- hydrogenated amorphous silicon carbon nitride (SiCN:H) with 39 at.% H (model composition Si36N22C28H54), reaction Si-N + HF → Si-F + H-N of one molecule with one Si-N bond, one site selected for a low-lying product, d(Si–N) = 1.79 Å, ∠Si–N–Si = 112° and 127° involving this bond, attacked Si with 4 N neighbors, leaving N with 3 Si: r2SCAN+rVV10 (remark: this method missed its lab check on reaction energies; the glass is a bond-switching model; the molecule splits at another bond first) Gibbs energy of reaction ΔrG (25 °C, all partial pressures 1 bar) -1.71 eV, Gibbs energy of reaction ΔrG (400 °C, all partial pressures 1 bar) -1.13 eV, Gibbs energy of reaction ΔrG (900 °C, all partial pressures 1 bar) -0.39 eV
- organosilicate glass (SiCOH) with two methyl groups to three Si (modelled as Si27C18O45H54), reaction Si-CH3 + NH3 → Si-NH2 + CH4 of one molecule with one Si-CH3 bond, at one 1.83 Å bond picked for a low transition state, with the attacked Si bonded to 3 O and 1 C, and the leaving C to 3 H and 1 Si at angles of 110°, 110° and 112° to the bond: r2SCAN+rVV10 (remark: this method missed its lab check on reaction energies; the glass is a bond-switching model) G(products) − G(reactants) at 25 °C with the by-product in the gas phase and each gas at 1 bar -0.72 eV, G(products) − G(reactants) at 400 °C with the by-product in the gas phase and each gas at 1 bar -0.69 eV, G(products) − G(reactants) at 900 °C with the by-product in the gas phase and each gas at 1 bar -0.65 eV
- amorphous Si40C44H60 (SiC:H, [H] = 42 at.%), reaction Si-Si + H2O → Si-OH + H-Si of one molecule with one Si-Si bond, at one 2.49 Å bond picked for a low product, with the attacked Si bonded to 1 H, 2 C and 1 Si, and the leaving Si to 3 C and 1 Si at angles of 98°, 107° and 135° to the bond: r2SCAN+rVV10 (remark: this method missed its lab check on reaction energies; the glass is a bond-switching model) Gibbs energy of reaction ΔrG (25 °C, all partial pressures 1 bar) -1.08 eV, Gibbs energy of reaction ΔrG (400 °C, all partial pressures 1 bar) -0.45 eV, Gibbs energy of reaction ΔrG (900 °C, all partial pressures 1 bar) 0.35 eV
- hydrogenated amorphous silicon (a-Si:H) containing 10% hydrogen (H12Si108 supercell), reaction Si-Si + HF → Si-F + H-Si of one molecule with one Si-Si bond, at one 2.43 Å bond picked for a low product, with the attacked Si bonded to 4 Si, and the leaving Si to 4 Si at angles of 62°, 91° and 119° to the bond: r2SCAN+rVV10 (remark: this method missed its lab check on reaction energies; a learned potential made the glass; some cells of the glass have a lower form) Gibbs energy of reaction ΔrG (25 °C, all partial pressures 1 bar) -1.86 eV, Gibbs energy of reaction ΔrG (400 °C, all partial pressures 1 bar) -1.28 eV, Gibbs energy of reaction ΔrG (900 °C, all partial pressures 1 bar) -0.55 eV
- HfSiO4 (amorphous), reaction Hf-O + HCl → Hf-Cl + H-O of one molecule with one Hf-O bond, single site chosen for low TS energy, bond length: 2 Å, attacked Hf coordination: 6 O, leaving O coordination: 1 Si + 1 Hf, bond angle at that O: 164°: r2SCAN+rVV10 (remark: this method missed its lab check on reaction energies; a learned potential made the glass; other bonds change too; the search is unsure in glasses with a metal; the molecule falls apart with no barrier; the attacked bond doesn't fully break) Gibbs energy of reaction ΔrG (25 °C, all partial pressures 1 bar) -0.42 eV, Gibbs energy of reaction ΔrG (400 °C, all partial pressures 1 bar) 0.16 eV, Gibbs energy of reaction ΔrG (900 °C, all partial pressures 1 bar) 0.89 eV
- BPSG dielectric containing three boron and two phosphorus atoms per 14 silicon atoms (represented by Si28B6P4O75), reaction B-O + HF → B-F + H-O of one molecule with one B-O bond, for cleavage of one 1.35 Å bond chosen for its low final-state energy, with attack on B bound to 3 O and the leaving O bridging 1 B and 1 Si at 134°: r2SCAN+rVV10 (remark: this method missed its lab check on reaction energies; the glass is a bond-switching model; the attacked bond doesn't fully break) Gibbs energy of reaction ΔrG (25 °C, all partial pressures 1 bar) -0.67 eV, Gibbs energy of reaction ΔrG (400 °C, all partial pressures 1 bar) -0.06 eV, Gibbs energy of reaction ΔrG (900 °C, all partial pressures 1 bar) 0.72 eV
- MgAl2O4 (amorphous), reaction Al-O + H2O → Al-OH + H-O of one molecule with one Al-O bond, one bond selected for low ETS, r = 1.83 Å, CN(attacked Al) = 4 O, CN(leaving O) = 3 Al, θ(Al–O–Al) = 112° and 131° relative to the bond: r2SCAN+rVV10 (remark: this method missed its lab check on reaction energies; a learned potential made the glass; other bonds change too; the search is unsure in glasses with a metal; includes a lasting rearrangement of the glass) Gibbs energy of reaction ΔrG (25 °C, all partial pressures 1 bar) 0.03 eV, Gibbs energy of reaction ΔrG (400 °C, all partial pressures 1 bar) 0.70 eV, Gibbs energy of reaction ΔrG (900 °C, all partial pressures 1 bar) 1.55 eV
- amorphous SiOCN network in which 11% of the atoms are hydrogen (simulation cell Si40O40N18C10H14), reaction Si-C + HF → Si-F + H-C of one molecule with one Si-C bond, at one 1.84 Å bond picked for a low transition state, with the attacked Si bonded to 2 O, 1 N and 1 C, and the leaving C to 4 Si at angles of 96°, 103° and 119° to the bond: r2SCAN+rVV10 (remark: this method missed its lab check on reaction energies; the glass is a bond-switching model) Gibbs energy of reaction ΔrG (25 °C, all partial pressures 1 bar) -0.83 eV, Gibbs energy of reaction ΔrG (400 °C, all partial pressures 1 bar) -0.24 eV, Gibbs energy of reaction ΔrG (900 °C, all partial pressures 1 bar) 0.54 eV
- AlN (amorphous), reaction Al-N + H2O → Al-OH + H-N of one molecule with one Al-N bond, scission of a representative 1.87 Å bond, with 4 N around the attacked aluminum and 3 Al around the leaving nitrogen, whose other bonds lie 110° and 114° from it: r2SCAN+rVV10 (remark: this method missed its lab check on reaction energies; a learned potential made the glass; other bonds change too; the search is unsure in glasses with a metal; the molecule falls apart with no barrier; the attacked bond doesn't fully break) Gibbs energy of reaction ΔrG (25 °C, all partial pressures 1 bar) 0.54 eV, Gibbs energy of reaction ΔrG (400 °C, all partial pressures 1 bar) 1.21 eV, Gibbs energy of reaction ΔrG (900 °C, all partial pressures 1 bar) 2.07 eV
- phosphosilicate glass (PSG) with P:Si = 1:8 (Si32P4O74 model), reaction Si-O + HBr → Si-Br + H-O of one molecule with one Si-O bond, single typical site: bond length 1.61 Å, Si under attack with 4 O neighbors, departing O with 2 Si neighbors and a bond angle of 158°: r2SCAN+rVV10 (remark: this method missed its lab check on reaction energies; the glass is a bond-switching model) Gibbs energy of reaction ΔrG (25 °C, all partial pressures 1 bar) 1.25 eV, Gibbs energy of reaction ΔrG (400 °C, all partial pressures 1 bar) 1.82 eV, Gibbs energy of reaction ΔrG (900 °C, all partial pressures 1 bar) 2.55 eV
- Al2O3 (amorphous), reaction Al-O + CH3OH → Al-OCH3 + H-O of one molecule with one Al-O bond, scission of a representative 1.77 Å bond, with 5 O around the attacked aluminum and 3 Al around the leaving oxygen, whose other bonds lie 127° and 130° from it: r2SCAN+rVV10 (remark: this method missed its lab check on reaction energies; a learned potential made the glass; other bonds change too; the search is unsure in glasses with a metal; the molecule splits at another bond first) Gibbs energy of reaction ΔrG (25 °C, all partial pressures 1 bar) 2.74 eV, Gibbs energy of reaction ΔrG (400 °C, all partial pressures 1 bar) 3.53 eV, Gibbs energy of reaction ΔrG (900 °C, all partial pressures 1 bar) 4.55 eV
- Ta2O5 (amorphous), reaction Ta-O + NH3 → Ta-NH2 + H-O of one molecule with one Ta-O bond, site selected for a low-lying product state, Ta–O distance 1.92 Å, first shell of 5 O for the attacked Ta and 2 Ta for the leaving O, Ta–O–Ta = 153°: r2SCAN+rVV10 (remark: this method missed its lab check on reaction energies; a learned potential made the glass; other bonds change too; the search is unsure in glasses with a metal; the attacked bond doesn't fully break) Gibbs energy of reaction ΔrG (25 °C, all partial pressures 1 bar) -0.07 eV, Gibbs energy of reaction ΔrG (400 °C, all partial pressures 1 bar) 0.59 eV, Gibbs energy of reaction ΔrG (900 °C, all partial pressures 1 bar) 1.44 eV
- SiO2 (amorphous), reaction Si-O + HBr → Si-Br + H-O of one molecule with one Si-O bond, site selected for a low-lying product state, Si–O distance 1.62 Å, first shell of 4 O for the attacked Si and 2 Si for the leaving O, Si–O–Si = 143°: r2SCAN+rVV10 (remark: this method missed its lab check on reaction energies; a learned potential made the glass) Gibbs energy of reaction ΔrG (25 °C, all partial pressures 1 bar) 0.26 eV, Gibbs energy of reaction ΔrG (400 °C, all partial pressures 1 bar) 0.82 eV, Gibbs energy of reaction ΔrG (900 °C, all partial pressures 1 bar) 1.53 eV
- Zr2Al2O7 (amorphous), reaction Al-O + NH3 → Al-NH2 + H-O of one molecule with one Al-O bond, one scissile bond of 1.79 Å chosen for a low-energy product, 4 O around the attacked Al, 2 Al and 1 Zr around the leaving O at 112° and 135° to the scissile bond: r2SCAN+rVV10 (remark: this method missed its lab check on reaction energies; a learned potential made the glass; other bonds change too; the search is unsure in glasses with a metal; the attacked bond doesn't fully break) Gibbs energy of reaction ΔrG (25 °C, all partial pressures 1 bar) 0.76 eV, Gibbs energy of reaction ΔrG (400 °C, all partial pressures 1 bar) 1.43 eV, Gibbs energy of reaction ΔrG (900 °C, all partial pressures 1 bar) 2.30 eV
- GeO2 (amorphous), reaction Ge-O + H2 → Ge-H + H-O of one molecule with one Ge-O bond, single site chosen for a low-energy TS and product: bond length 1.77 Å, Ge under attack bound to 4 O, departing O bound to 2 Ge with a bond angle of 114°: r2SCAN+rVV10 (remark: this method missed its lab check on reaction energies; a learned potential made the glass; reducing the cations instead may be far more favourable) Gibbs energy of reaction ΔrG (25 °C, all partial pressures 1 bar) -0.21 eV, Gibbs energy of reaction ΔrG (400 °C, all partial pressures 1 bar) 0.26 eV, Gibbs energy of reaction ΔrG (900 °C, all partial pressures 1 bar) 0.90 eV
- amorphous SiBCN network in which 8% of the atoms are hydrogen (simulation cell Si28B24N54C8H10), reaction B-C + H2 → B-H + H-C of one molecule with one B-C bond, at one 1.42 Å bond picked for a low product, with the attacked B bonded to 1 N and 1 C, and the leaving C to 1 B and 2 Si at angles of 117° and 125° to the bond: r2SCAN+rVV10 (remark: this method missed its lab check on reaction energies; the glass is a bond-switching model; other bonds change too; this glass's gap and easiest reactions may be those of defects; the attacked bond doesn't fully break) Gibbs energy of reaction ΔrG (25 °C, all partial pressures 1 bar) -0.65 eV, Gibbs energy of reaction ΔrG (400 °C, all partial pressures 1 bar) -0.12 eV, Gibbs energy of reaction ΔrG (900 °C, all partial pressures 1 bar) 0.61 eV